Calculated properties

vdW-DF2 run on pyrochlore calcium pyroniobate, point defect Fe_Nb, substituted fraction x = 1/8 (remark: doubtful: it includes the strain energy of another functional's geometry) finished: substitution energy = 6.44 eV
TM run on TiCoSi (P-62m), point defect Cd_Co, substituted fraction x = 1/9 (remark: doubtful: it includes the strain energy of another functional's geometry) finished: substitution energy = 2.29 eV
optB86b-vdW run on Cu2ZnAl2 (P2/c), point defect Ga_Zn, substituted fraction x = 1/6 (remark: doubtful: it includes the strain energy of another functional's geometry) finished: substitution energy = -0.06 eV
r2SCAN meta-GGA run on C15 NbCo2, point defect Cr_Co, substituted fraction x = 1/16 finished: substitution energy = 0.07 eV